First-principles data

We ran r2SCAN+rVV10 on delafossite copper scandium oxide (space group R-3m) and found that its E_f is -2.62 eV per atom.